DFT results

Sr3CdO4 (Pm-3m) was studied in hybrid DFT (HSE06), where its computed direct gap E_g^dir equals 2.14 eV, its computed energy gap including spin-orbit interaction equals 1.86 eV, its ρ_calc equals 5.67 g/cm3 and its energy above the convex hull of competing phases equals 36 meV per atom.
potassium tantalum selenide (KTa2Se4) (Pm, No. 6) was studied in r²SCAN+rVV10, where its enthalpy of formation equals -1.04 eV per atom.